Computed values

Calculations on MgAg3Al3 [R-3] with DFT-r2SCAN yield an interband ε2 (3 eV) of 18 and an interband ε2 (5 eV) of 3.3.
Calculations on Ni₃PtN [Pm3̄m, no. 221] with DFT-r2SCAN yield an interband ε2 (0.5 eV) of 92, an interband ε2 (0.75 eV) of 52, an interband ε2 (1 eV) of 36, an interband ε2 (1.25 eV) of 28, an interband ε2 (1.5 eV) of 18 and an interband ε2 (2 eV) of 13.
With DFT-r2SCAN, we obtain for Ta3Nb4Au2 [C2/m] an interband ε2 (3 eV) of 15 and an interband ε2 (5 eV) of 11.
Calculations on V₃MoMn₄ [Pmmm, no. 47] with DFT-r2SCAN yield an interband ε2 (0.5 eV) of 50, an interband ε2 (0.75 eV) of 33, an interband ε2 (1 eV) of 22, an interband ε2 (1.25 eV) of 22, an interband ε2 (1.5 eV) of 24 and an interband ε2 (2 eV) of 18.